r2SCAN run on SiC (space group #216), interstitial Si at the core of the pure-edge Lomer dislocation with C core atoms, Burgers vector 1/2⟨110⟩, line along ⟨110⟩, glide plane (001), core structure: 5/7 ring, one defect per 12.3 Å of line (remark: an electronic state is unsure; the crystal between the cell's cores is strongly sheared) finished: core-centre distance of the minimum-energy site, charge 0 = 0.8 Å, excess Voronoi volume of its most stable site in the clean dislocation core, for charge state 0 = 5.5 %